a film of cubic CdS (110) on BeSe (110) was studied in r2SCAN+rVV10, where its interfacial work of separation equals 0.266 J m⁻², its smallest cross-interface atomic separation equals 2.14 Å and its interfacial dipole equals -0.0566 eV.
Pnma Ca2SiO4(100) on P3221 SiO2(01-11) was studied in r2SCAN+rVV10, where its interfacial work of separation equals 1.29 J m⁻², its smallest cross-interface atomic separation equals 1.64 Å and its interfacial dipole equals -2.22 eV.
Within r2SCAN+rVV10, a film of Dy (10-10) on MnAs (10-10) is found to have an interfacial work of separation of 3.61 J m⁻², a smallest cross-interface atomic separation of 2.86 Å and a work function of Dy minus that of MnAs of -1.48 eV.
a film of CdSnP2 (101) on MoSe2 (0001) was studied in r2SCAN+rVV10, where its interfacial work of separation equals 0.399 J m⁻², its smallest cross-interface atomic separation equals 2.90 Å and its interfacial dipole equals 0.153 eV.
Mo (110) on PbWO4 (101) (scheelite type) was studied in r2SCAN+rVV10 (remark: this method failed a lab check: a work of adhesion's change between two substrates), where its interfacial work of separation equals 0.960 J m⁻², its work of adhesion (capped at twice the metal surface energy) equals 0.960 J m⁻² and its Young contact angle θY equals 136 °.
Within r2SCAN+rVV10, a film of In (001) on NiB (111), fit 4 is found to have an interfacial work of separation of 1.60 J m⁻², a smallest cross-interface atomic separation of 2.49 Å and a work function of In minus that of NiB of -1.40 eV.
Within r2SCAN+rVV10, a film of SiS2 (100) on MoSe2 (0001), fit 2 is found to have an interfacial work of separation of 0.149 J m⁻², a smallest cross-interface atomic separation of 3.61 Å and an interfacial dipole of -0.0835 eV.
Pm-3m TbZn(111) on Fm-3m SrCl2(111) was studied in r2SCAN+rVV10 (remark: this method failed a lab check: work of separation), where its interfacial work of separation equals 0.787 J m⁻².
Within r2SCAN+rVV10, Amm2 BaTiO3(010) on Pnma LaRhO3(001) is found to have an interfacial work of separation of 3.00 J m⁻², a smallest cross-interface atomic separation of 2.04 Å and an interfacial dipole of -0.162 eV.
P63/mmc BN(0001) on R-3m LiCoO2(0001) was studied in r2SCAN+rVV10, where its interfacial work of separation equals 0.439 J m⁻², its smallest cross-interface atomic separation equals 2.33 Å and its interfacial dipole equals 0.0888 eV.
a film of InGaN2 (100) [wurtzite (11-20)] on monoclinic Al2O3 (100) was studied in r2SCAN+rVV10, where its interfacial work of separation equals 0.815 J m⁻², its smallest cross-interface atomic separation equals 2.03 Å and its interfacial dipole equals 0.224 eV.
a film of ZrOS (110) on Si (110) was studied in r2SCAN+rVV10, where its interfacial work of separation equals 1.61 J m⁻², its smallest cross-interface atomic separation equals 2.26 Å and its interfacial dipole equals -0.142 eV.
a film of TeO3 (0001) on As2Te3 (100) was studied in r2SCAN+rVV10, where its interfacial work of separation equals 1.45 J m⁻², its smallest cross-interface atomic separation equals 1.77 Å and its interfacial dipole equals -0.292 eV.
Within r2SCAN+rVV10, P42/mnm IrO2(100) on P2/c Lu2WO6(001) (remark: this method failed a lab check: work of separation) is found to have an interfacial work of separation of 2.46 J m⁻².
I4/mcm SrS2(100) on P42/mnm TiO2(100) was studied in r2SCAN+rVV10, where its interfacial work of separation equals 0.767 J m⁻², its smallest cross-interface atomic separation equals 2.39 Å and its interfacial dipole equals -1.39 eV.
a film of ZrIr3 (100) on cubic TaN (100) was studied in r2SCAN+rVV10, where its interfacial work of separation equals 4.50 J m⁻², its smallest cross-interface atomic separation equals 2.38 Å and its work function of ZrIr3 minus that of TaN equals 2.04 eV.
a film of Ag3AsS4 (010) on YOF (01-12), fit 2 was studied in r2SCAN+rVV10, where its interfacial work of separation equals 0.625 J m⁻², its smallest cross-interface atomic separation equals 2.34 Å and its interfacial dipole equals 0.765 eV.
Within r2SCAN+rVV10, a film of CaHBr (001) on K2Pt (111) is found to have an interfacial work of separation of 0.179 J m⁻², a smallest cross-interface atomic separation of 3.41 Å and an interfacial dipole of 0.262 eV.
P63/mmc NiAs(10-10) on R-3m LiPb(11-20) was studied in r2SCAN+rVV10, where its interfacial work of separation equals 1.38 J m⁻², its smallest cross-interface atomic separation equals 2.46 Å and its work function of NiAs minus that of LiPb equals 1.22 eV.
a film of SrGa4 (112) on hexagonal MoTe2 (0001) was studied in r2SCAN+rVV10 (remark: this method failed a lab check: work of separation), where its interfacial work of separation equals 0.502 J m⁻².
Within r2SCAN+rVV10, Pm-3m ZrRh3(111) on Pm-3m ScRh3(111) is found to have an interfacial work of separation of 4.90 J m⁻², a smallest cross-interface atomic separation of 2.75 Å and a work function of ZrRh3 minus that of ScRh3 of 0.216 eV.
Within r2SCAN+rVV10, a film of NaCl (100) on Sb2S3 (100) is found to have an interfacial work of separation of 0.222 J m⁻², a smallest cross-interface atomic separation of 2.88 Å and an interfacial dipole of -0.124 eV.
a film of PtCoO2 (0001) on BaCu2O2 (100) was studied in r2SCAN+rVV10 (remark: this method failed a lab check: work of separation), where its interfacial work of separation equals 2.49 J m⁻².
a film of hexagonal MoS2 (0001) on RbO (013) was studied in r2SCAN+rVV10, where its interfacial work of separation equals 0.337 J m⁻², its smallest cross-interface atomic separation equals 3.24 Å and its interfacial dipole equals 3.57 eV.